Simulation summary

When a neutral Ag vacancy defect in AuAgIn (F-43m, No. 216) (relative to the pure elements, supercell of 24 atoms) is calculated with MACE-MPA-0 (machine-learned potential), the E_form is 0.39 eV.
We ran PET-OMat-S (machine-learned potential) on a neutral Hf vacancy defect in HfCo2 (Fd-3m, No. 227) (Hf-rich environment, 24 atoms per supercell) and found that its E_form is 2.02 eV.